Calculated properties

compound  symmetry  case  lab value  method  remark  result
Ba2MgCd4Al3  P-4m2  -  -  PBEsol  without LO-TO splitting  maximum zone-center phonon frequency (no LO-TO splitting) 238 cm-1
tetragonal CoPtFe3Mn3  P4mm  (001) biaxial strain, ε = +1.5%  -  PBEsol  doubtful  lattice constant a 3.587 angstrom; unit-cell parameter c 6.998 angstrom; density 10.81 g/cm³; average distance from each atom to its closest neighbor 2.447 angstrom; smallest first-neighbour distance of iron 2.442 angstrom; maximum first-shell Fe–neighbour separation r_max 2.590 angstrom
tetragonal ZnSn2PbSe4  P4mm  -  -  PBEsol  -  average volume per atom 25.2 Å3/atom
orthorhombic Au2Pd3Ti  Cmmm  -  -  HSE06  -  calculated energy band gap 0.00 eV
tetragonal cesium lead bromide  P4/mbm  -  -  HSE06  -  electron band mass 0.24 mₑ
monoclinic BiCs4SbO5  Cm  -  -  r²SCAN  -  average volume per atom 27.9 Å3/atom
SnNbSe4  -  two-dimensional crystal  -  WC  -  density of states within about 0.2 eV of the Fermi energy 0.493 states/eV per atom
tetragonal Nb3S2  I4/mmm  -  -  LDA  -  ΔH_f -0.87 eV atom⁻¹
monoclinic La7O5F11  C2  -  -  r²SCAN  -  calculated energy band gap 5.45 eV
trigonal Ti2WSiC4  P3m1  -  -  SCAN  doubtful: it includes the strain energy of another functional's geometry  ΔH_f -0.02 eV atom⁻¹
cubic Pd4AuY  F-43m  -  -  MS0  -  ΔH_f -0.64 eV atom⁻¹
α-quartz germanium dioxide  P3121  -  band gap = 6.6 eV (hexagonal, quartz type)  PBEsol  -  calculated minimum direct band gap 3.428 eV